Q: What does r2SCAN+U give for HgFe2O4 (mercury ferrite) (No. 227)?
A: The energy lowering from the most stable collinear to a non-collinear spin structure is 0.0 meV per magnetic atom, the energy lowering due to spin noncollinearity with the structure frozen is 0.0 meV per magnetic atom, the E(lowest coplanar or collinear) − E(noncoplanar) is 0.0 meV per magnetic atom, the energy lowering from the trial's own spin structure to the most stable one found, whether collinear or non-collinear is 0.0 meV per magnetic atom, the net magnetisation per magnetic atom with non-collinear spins allowed is 0.00 μB and the magnetization allowing for noncollinear spins is 0.00 T.

Task: estimate the r²SCAN result for Fe1 Ir7 (No. 225).
Answer: energy lowering from the most stable collinear to a non-collinear spin structure 0.0 meV per magnetic atom, energy lowering due to spin noncollinearity with the structure frozen 10.3 meV per magnetic atom, E(lowest coplanar or collinear) − E(noncoplanar) 0.0 meV per magnetic atom, energy lowering from the trial's own spin structure to the most stable one found, whether collinear or non-collinear 17.5 meV per magnetic atom, net magnetisation per magnetic atom with non-collinear spins allowed 0.00 μB and magnetization allowing for noncollinear spins 0.00 T

Q: What does r²SCAN give for Ir1 Mn2 (No. 63)?
A: The energy lowering from the most stable collinear to a non-collinear spin structure is 11.9 meV per magnetic atom, the energy lowering due to spin noncollinearity with the structure frozen is 6.5 meV per magnetic atom, the E(lowest coplanar or collinear) − E(noncoplanar) is 0.0 meV per magnetic atom, the energy lowering from the trial's own spin structure to the most stable one found, whether collinear or non-collinear is 11.9 meV per magnetic atom, the angle between the nearest non-collinear spins is 157 ° and the net magnetisation per magnetic atom with non-collinear spins allowed is 0.00 μB.

Q: What does r²SCAN give for orthorhombic lutetium nickelate?
A: The energy lowering from the most stable collinear to a non-collinear spin structure is 0.0 meV per magnetic atom, the energy lowering due to spin noncollinearity with the structure frozen is 0.0 meV per magnetic atom, the E(lowest coplanar or collinear) − E(noncoplanar) is 0.0 meV per magnetic atom, the energy lowering from the trial's own spin structure to the most stable one found, whether collinear or non-collinear is 0.0 meV per magnetic atom, the net magnetisation per magnetic atom with non-collinear spins allowed is 1.00 μB and the magnetization allowing for noncollinear spins is 0.23 T.

Q: What does r²SCAN give for antiperovskite tetramanganese nitride (No. 221)?
A: The energy lowering from the most stable collinear to a non-collinear spin structure is 45.4 meV per magnetic atom, the energy lowering due to spin noncollinearity with the structure frozen is 37.4 meV per magnetic atom, the E(lowest coplanar or collinear) − E(noncoplanar) is 11.3 meV per magnetic atom, the energy lowering from the trial's own spin structure to the most stable one found, whether collinear or non-collinear is 45.4 meV per magnetic atom, the angle between the nearest non-collinear spins is 129 ° and the net magnetisation per magnetic atom with non-collinear spins allowed is 0.00 μB.